1. InPF6(10-10) surface [R-3, no. 148]: r2SCAN γ_surf 0.1 J/m²